Ba2Sr2Zn (P4/mmm) was studied in rSCAN, where its density of states within about 0.2 eV of the Fermi energy equals 1.215 states/eV per atom.
Within DFT (PBEsol), VMoIrAu (#47) (fixed VMoIrRh cell) is found to have a density of states within about 0.2 eV of the Fermi energy of 0.733 states/eV per atom, an average band velocity magnitude at E$_F$ of 3.694 10⁵ m/s, an intraband plasma frequency ω$_p$ (isotropic average) of 5.375 eV and a directionally averaged resistivity–mean free path product of 9.001 10⁻¹⁶ Ω m².
HfZnNi (#107) was studied in r2SCAN+rVV10, where its density of states within about 0.2 eV of the Fermi energy equals 0.556 states/eV per atom, its average band velocity magnitude at E$_F$ equals 2.437 10⁵ m/s, its intraband plasma frequency ω$_p$ (isotropic average) equals 2.573 eV, its ħω_p,ab equals 2.678 eV, its intraband plasma frequency ω$_p$ (E ∥ c) equals 2.350 eV and its directionally averaged resistivity–mean free path product equals 21.26 10⁻¹⁶ Ω m².
CaAgCuSi$_2$ (#119) (under 1.5 GPa pressure) was studied in HISS, where its density of states within about 0.2 eV of the Fermi energy equals 0.236 states/eV per atom.
Within HSE06+D3(BJ), AuBrCl (#11) is found to have a density of states within about 0.2 eV of the Fermi energy of 0.599 states/eV per atom.
Au$_4$CuSn (#65) was studied in DFT (r2SCAN), where its density of states within about 0.2 eV of the Fermi energy equals 0.287 states/eV per atom, its intraband plasma frequency ω$_p$ (isotropic average) equals 7.519 eV and its directionally averaged resistivity–mean free path product equals 10.18 10⁻¹⁶ Ω m².
Within revTPSS, Hf$_2$ZrIn (#123) is found to have a density of states within about 0.2 eV of the Fermi energy of 0.872 states/eV per atom and an average band velocity magnitude at E$_F$ of 3.393 10⁵ m/s.
Within SCAN, TaNb2MoP4 (P3m1) is found to have a density of states within about 0.2 eV of the Fermi energy of 0.326 states/eV per atom.
delafossite PdCoO$_2$ (+1.2% shear, axes [11-20] and [1-100]) was studied in r2SCAN+rVV10, where its density of states within about 0.2 eV of the Fermi energy equals 0.123 states/eV per atom, its strain-induced change in total energy equals 0.430 meV per atom and its τ equals 1.197 GPa.
Au$_3$Cu$_2$Sn (#155) was studied in DFT (PBEsol), where its density of states within about 0.2 eV of the Fermi energy equals 0.366 states/eV per atom, its intraband plasma frequency ω$_p$ (isotropic average) equals 5.683 eV, its ħω_p,ab equals 5.399 eV, its intraband plasma frequency ω$_p$ (E ∥ c) equals 6.213 eV, its directionally averaged resistivity–mean free path product equals 12.78 10⁻¹⁶ Ω m² and its basal-plane resistivity scaling figure of merit (ρ$_{0λ}$) equals 14.21 10⁻¹⁶ Ω m².
Within SCAN+rVV10, 1T-tantalum ditelluride (#164) is found to have a density of states within about 0.2 eV of the Fermi energy of 0.578 states/eV per atom and an average band velocity magnitude at E$_F$ of 5.258 10⁵ m/s.
TiNbGaC (#164) was studied in DFT-LDA, where its density of states within about 0.2 eV of the Fermi energy equals 0.320 states/eV per atom.
Within hybrid DFT (HSE06), alpha-Sn (Fd-3m) is found to have a density of states within about 0.2 eV of the Fermi energy of 0.008 states/eV per atom.
SrPt$_2$B$_2$C (#139) was studied in DFT-LDA, where its density of states within about 0.2 eV of the Fermi energy equals 0.141 states/eV per atom.
Within hybrid DFT (HSE06), MgHf$_2$Au$_3$ (#123) (under 7.5 GPa pressure) is found to have a density of states within about 0.2 eV of the Fermi energy of 0.577 states/eV per atom.
RuPt3 (Pmmm) (on the lattice of RuIr3) was studied in rSCAN, where its density of states within about 0.2 eV of the Fermi energy equals 1.183 states/eV per atom.